hydroxylated α-cristobalite SiO2(101) (single silanols, 4.9 OH/nm²), gain peak (mostly the O-H stretch of OH bonded to Si) in the infrared difference spectrum (after less before, reacting groups only, field normal to the surface, 20 cm-1 line width) of the step Ru(chd)(CO)3 → Ru(chd)(CO)2* + CO (chd = 1,3-cyclohexadiene), 1.6 nm² cell
functional: r2SCAN+rVV10
remark: not checked against measurements; the product may have lower forms
gain in integrated IR intensity per cell, taken as that of one line of matching height: 13 km/mol

clean Si(111)-2×2 with adatoms, gain peak (mostly the symmetric Si-H stretch of SiH3 bonded to Si) in the infrared difference spectrum (after less before, reacting groups only, field normal to the surface, 20 cm-1 line width) of the step SiH4(g) → SiH3* + H* (at an adatom and the nearest rest atom (bare Si and bare Si)), 1.5 nm² cell
functional: r2SCAN+rVV10
remark: not checked against measurements; the product may have lower forms
gain in integrated IR intensity per cell, taken as that of one line of matching height: 19 km/mol